[Zr(C5H8NO4)(OH)3(H2O)]⁰(aq), distorted octahedral, singlet, ligand bound by 2 carboxyl O, protonated at amine N; ligand, in any protonation state: L-glutamate by ωB97M-V/SMD//B3LYP-D4 with no outer waters -> min. Wiberg BO for Zr–O(carboxyl) 0.41, largest Wiberg bond index between Zr and a carboxyl O of the ligand 0.45, lowest Zr–hydroxide bond order (Wiberg) 0.71, max. WBI(Zr–OH) 0.89, Wiberg bond index (WBI) of the Zr–water bond 0.30